tetragonal tin dioxide (101)/monoclinic tantalum pentoxide (100); r2SCAN+rVV10; interfacial work of separation: 3.20 J m⁻²; minimum interfacial distance: 2.08 angstrom; interface dipole potential step ΔV: -0.23 eV
tantalum pentoxide (100) covered by potassium(110); r2SCAN+rVV10; interfacial distance: 1.79 angstrom
trigonal Sm<sub>2</sub>O<sub>2</sub>Se(01-11)/orthorhombic magnesium silicon nitride (100); r2SCAN+rVV10; interfacial work of separation: 1.34 J m⁻²; minimum interfacial distance: 1.70 angstrom; interface dipole potential step ΔV: -0.07 eV
Se in place of Ge or Si at the interface of Si0.5Ge0.5 on Si(001), 1.69×10¹⁴ per cm²; HSE06 (remark: the alloy is an ordered stand-in); dopant segregation energy (interface minus Si bulk): -0.02 eV; bulk-to-interface segregation energy ΔE<sub>seg</sub> (Si<sub>0.5</sub>Ge<sub>0.5</sub> bulk reference): -0.05 eV; site energy inside Si<sub>0.5</sub>Ge<sub>0.5</sub> with respect to that inside Si: 0.02 eV
LaRh<sub>3</sub> contact to gallium nitride (000-1); r2SCAN; interface energy per unit area: 0.97 J m⁻²
cubic LuRh<sub>2</sub>(110)/cubic aluminum antimonide (110); r2SCAN+rVV10; minimum interfacial distance: 2.39 angstrom; interface dipole potential step ΔV: -0.17 eV
delafossite PtCoO<sub>2</sub>(0001)/monoclinic strontium metaniobate (011); r2SCAN+rVV10; minimum interfacial distance: 1.97 angstrom; interface dipole potential step ΔV: 2.41 eV
tetragonal niobium phosphide (101) contact to orthorhombic silicon diselenide (010); r2SCAN+rVV10 with HSE06 band edges (remark: this method failed a lab check: a barrier's change between two metals on one substrate); n-type SBH: 1.14 eV; p-type SBH: 1.51 eV
rhombohedral indium monoselenide (0001) deposited on trigonal neodymium oxyselenide (0001); r2SCAN+rVV10 with HSE06 band edges (remark: 4f levels left out); hole barrier from the film into the substrate: -1.03 eV; electron barrier from the substrate into the film: -2.89 eV
calcium monosilicide contact to silicon(110), with segregated Be; r2SCAN with HSE06 band edges (remark: this method failed its lab check); n-type SBH: 0.74 eV; p-type SBH: 0.38 eV
stannite silver zinc tin sulfide (001) deposited on tetragonal Sr<sub>2</sub>ZnN<sub>2</sub>(001); r2SCAN+rVV10 with HSE06 band edges; hole barrier from the film into the substrate: -1.16 eV; electron barrier from the substrate into the film: -1.45 eV
Zr<sub>5</sub>Pb<sub>3</sub> contact to 4H-SiC(0001); r2SCAN with HSE06 band edges (remark: this method failed its lab check); n-type SBH: 0.95 eV; p-type SBH: 2.19 eV
R-3c In5Cl9(11-20) on Cm B4C(010); r2SCAN+rVV10; minimum interfacial distance: 1.79 angstrom
nickel disilicide (110) covered by gold(001); r2SCAN+rVV10; interfacial work of separation: 2.47 J m⁻²; effective work of adhesion min(W<sub>sep</sub>, 2γ_metal): 2.47 J m⁻²; contact angle θ: 39 deg; interfacial distance: 2.00 angstrom
orthorhombic iridium monosilicide (011)/rhombohedral indium monoselenide (0001); r2SCAN+rVV10 (remark: this method failed a lab check: work of separation); interfacial work of separation: 0.47 J m⁻²
cubic boron arsenide (110)/orthorhombic ScAlN<sub>2</sub>(110) [wurtzite (10-10)]; r2SCAN+rVV10; interfacial work of separation: 2.46 J m⁻²; minimum interfacial distance: 1.54 angstrom; interface dipole potential step ΔV: 2.96 eV
NaCl-type neodymium antimonide (100) contact to orthorhombic RbO(001); r2SCAN+rVV10 with HSE06 band edges (remark: this method failed a lab check: a barrier's change between two metals on one substrate; 4f levels left out); n-type SBH: 2.66 eV; p-type SBH: 0.84 eV
ZrVSi contact to c-BN(110); r2SCAN with HSE06 band edges (remark: this method failed its lab check); n-type SBH: 2.59 eV; p-type SBH: 3.19 eV
cubic TaIr<sub>3</sub>(111)/rhombohedral ZnPdF<sub>6</sub>(01-12); r2SCAN+rVV10; minimum interfacial distance: 1.87 angstrom; interface dipole potential step ΔV: -2.22 eV
barium monosilicide contact to aluminum nitride (0001); r2SCAN with HSE06 band edges (remark: this method failed its lab check); n-type SBH: 1.83 eV; p-type SBH: 3.78 eV
silver contact to gallium arsenide (110); r2SCAN with HSE06 band edges (remark: this method failed a lab check: a barrier's change between two contacts on one III–V crystal; this method failed a lab check: a barrier's change between two nitrides or other such compounds on Si or Ge); n-type SBH: 0.73 eV; p-type SBH: 0.50 eV [expt.: Ag on GaAs: Schottky barrier for electrons = 0.91 eV ((110) face, 300 K, n-type, CE surface, I-V), Schottky barrier for holes = 0.63 eV (300 K)]
zircon-type hafnium silicate (100)/cubic germanium telluride (110); r2SCAN+rVV10; interfacial work of separation: 0.66 J m⁻²; minimum interfacial distance: 2.08 angstrom; interface dipole potential step ΔV: -0.02 eV
VPd<sub>2</sub> contact to gallium phosphide (110); r2SCAN with HSE06 band edges (remark: this method failed its lab check); n-type SBH: 1.46 eV; p-type SBH: 0.77 eV
single-layer MoSSe (Se side down) on a gold(111) electrode; r2SCAN+rVV10 with HSE06 band edges (remark: this method failed a lab check: a barrier's change between two contacts, against spectra); n-type SBH: 0.924 eV; p-type SBH: 1.023 eV